Computed values

Task: estimate the r2SCAN result for Sn4P3 (R-3m).
Answer: avg. screening shift (Sn 3d5/2) 0.24 eV